First-principles data

Within ωB97X-D3(BJ), the gas-phase reaction WCl5 + HOSiH2OSiH2OH → W(OSiH2OSiH2OH)Cl4 + HCl (second reactant: a molecular model of a pair of neighbouring silanols; surface modeled: silica) (remark: the new group bends back onto the metal, which a surface may not allow) is found to have a W-O distance (new bond, first product) of 1.84 Å, a W-O Mayer BO (bond formed, product 1) of 1.15 and a first product's Hirshfeld charge on tungsten of 0.56 e.

Within HSE06 ΔSCF on r²SCAN geometries, the Al(Hf)–Al(Hf) center in baddeleyite-type HfO2 (charge 0, atom: Al with 6 O at 1.83 to 2.20 Å, part of the defect) (remark: such values missed their lab check, which had only other elements) is found to have an Al 2p BE shift referenced to the aluminum-on-hafnium defect with charge -1 of -0.46 eV.

the aqueous cleavage of the Zn-O bond of Zn(OH)(H2O)2-OGa(OH)2(H2O) (a cluster model of an oxide of In, Ga, Zn or Sn, such as IGZO or ITO) by acid hydrolysis with H3O⁺ (hydrolysis reaction, 3 additional explicit waters, etchant concentration 1 mol/L) was studied in PBE0-D3(BJ)/SMD//B3LYP-D4 (remark: this method missed its lab check; includes the metal's uptake of water; the metal may hold too few waters; forms with a further bridge, which can be much lower, were left out), where its Gibbs free energy of association of the separated reactants into the reactant complex at 25 °C equals -47.3 kJ mol⁻¹, its Gibbs energy of activation Δ‡G from separated reactants (zinc–oxygen bond cleavage, T = 25 °C) equals -34.3 kJ mol⁻¹ and its ΔG_PC relative to isolated reactants (T = 25 °C) equals -36.7 kJ mol⁻¹.

Within r²SCAN+rVV10, H2O on the clean wurtzite ZnO(10-10) surface (molecular adsorption, coverage 0.75 nm⁻²) is found to have a min. d(O–Zn), adsorbate O to surface Zn of 2.03 Å, a d_min(H···O) of O-H···O hydrogen bonds, adsorbate H to acceptor of 1.52 Å and a largest change in O–H bond distance upon adsorption of 0.070 Å.

gaseous Co(CO)(NO)(N2)⁺ (doublet, cation of: carbonyl(dinitrogen)(nitrosyl)cobalt) was studied in ωB97X-D3(BJ), where its zero-point energy correction equals 0.608 eV, its lowest harmonic vibrational frequency equals 35 cm⁻¹ and its highest harmonic vibrational frequency equals 2498 cm⁻¹.

An In atom (neighbours O at 2.07, 2.08, 2.11, 2.22, 2.34 and 2.62 Å; nearest metal In at 3.24 Å) in a-In–Ga–Zn–O with cation ratio In:Ga:Zn = 2:2:1 (non-defective cell, melt-quench realization 4) was studied in LAK ΔSCF on r²SCAN geometries (remark: not checked against measurements; a learned potential made the glass), where its indium 3d core-level binding energy minus its mean value in the film without defects equals 0.15 eV.

Within r²SCAN, the C(Si)–Ti(Si) center in 4H-SiC (P63mc) (4H polytype, charge 0, C1 symmetry, local vibrational mode: the 4th highest of 5 found about its light atoms, mostly of atoms other than the defect's C, in a phonon gap) (remark: the defect has a further local mode, which wasn't calculated) is found to have a mode kinetic energy fraction on the defect C of 0.03.

An N atom (in C5H16NSi2; bonded to H and 2 Si, and to W of the surface) of reacted SiMe3(NHSiMe3) (split into C5H16NSi2 (on W) and CH3 (on W)) on bare W(110) surface (coverage = 0.88/nm2) was studied in r²SCAN on r²SCAN+rVV10 geometries (remark: other products may be lower), where its net Bader charge of the nitrogen atom in the ground state equals -1.90 e, its q_Bader(N) with the core hole (hole charge included) equals -1.59 e and its core-hole-induced increase in the adsorbate's Bader electron count (overestimates CT) equals 0.60.

Within RPBE//rev-vdW-DF2, cyclo[CCH(O)CH2CH2CCHCH2CH2](ads) + O(ads) → cyclo[CCH(O)CH2CH2CCHCH2CH](ads) + OH(ads) on Rh(211) is found to have an activation energy relative to the separately adsorbed reactants of 1.48 eV.

the gas-phase reaction MoF4(OH) → MoF3(OH) + F was studied in a collision-limit estimate on ωB97M-V//PBE0-D3(BJ) (remark: not checked against measurements), where its log10 of an upper bound on the high-pressure rate constant in s⁻¹ at 200 °C equals -27.8, its log10 of an upper bound on the high-pressure rate constant in s⁻¹ at 300 °C equals -19.9 and its log10 of an upper bound on the high-pressure rate constant in s⁻¹ at 400 °C equals -14.3.

Within HSE06 ΔSCF, an N atom (bonded to 3 Si at 1.72 to 1.80 Å; 1.1 Å into the amorphous Si3N4 from the interface) in a stack of Si3N4 on (1-100)-oriented GaN (remark: atoms' shifts narrowly missed their lab check; one small model of the interface; includes this model's interface dipole) is found to have a N 1s CLS vs. mean BE inside GaN of -0.84 eV.

The reaction O-H* + NbCl5 → O-NbCl4* + HCl (first ligand exchange) on (101) surface of α-cristobalite SiO2 with 4.9 Q³ silanols per nm² (1.63 nm² supercell) was studied in r²SCAN+rVV10, where its change in outward dipole moment per cell from the pre-reaction to the post-reaction surface (any gaseous product removed) equals 0.00 e Å.